Simulation summary

With HSE06, we obtain for Mg at a substitutional site in Si (charge 0, spin 1, about C3v symmetry, nucleus: Si with 4 Si at 2.35 to 2.36 Å, 3.69 Å from the atom with the most spin, mean of 6 alike) (remark: the isotropic part lacks core polarization) a ²⁹Si Fermi contact term of -7.41 MHz and a ²⁹Si anisotropic hyperfine parameter b (with A∥ = a + 2b) of -2.40 MHz.